When AgInSiSe4 in #82 (at T = 600 K) is calculated with r²SCAN+rVV10, the median mean free path of heat-carrying phonons is 21 nm, the median vg (heat carriers) is 1.5 km s⁻¹ and the median relaxation time of heat-carrying phonons is 12 ps.

When Ge2SiAs3 in #12 (at T = 600 K) is calculated with r²SCAN+rVV10, the median mean free path of heat-carrying phonons is 55 nm, the median vg (heat carriers) is 2.2 km s⁻¹ and the median relaxation time of heat-carrying phonons is 22 ps.